First-principles data

1. ScBC [#194]: rev-vdW-DF2 atomic volume 8.9 A^3/atom
2. Li4Ni3O6 [#12]: r2SCAN meta-GGA atomic volume 8.7 A^3/atom
3. TiCCl4F4 [#2]: r2SCAN+rVV10 atomic volume 19.7 A^3/atom
4. Sc2IrGa8 [#123], non-spin-polarized: r2SCAN meta-GGA atomic volume 17.0 A^3/atom